Computed values

Mn2Si (Immm)
functional: r2SCAN meta-GGA
mean Bader basin volume (Mn): 11.4 Å³
mean Bader basin volume (Si): 15.2 Å³

ordered SrPt2Sn1.5Si0.5 (P-4m2)
functional: r2SCAN meta-GGA
mean Bader basin volume (Sr): 18.7 Å³
mean Bader basin volume (Pt): 26.4 Å³
mean Bader basin volume (Sn): 20.4 Å³
mean Bader basin volume (Si): 17.1 Å³

ZrFe4B (P6/mmm)
functional: r2SCAN meta-GGA
mean Bader basin volume (Zr): 14.0 Å³
mean Bader basin volume (Fe): 12.6 Å³
mean Bader basin volume (B): 9.1 Å³

TlAgFeBr4 (I-4)
functional: r2SCAN+U+rVV10
mean Bader basin volume (Tl): 31.7 Å³
mean Bader basin volume (Ag): 22.7 Å³
mean Bader basin volume (Fe): 15.5 Å³
mean Bader basin volume (Br): 37.0 Å³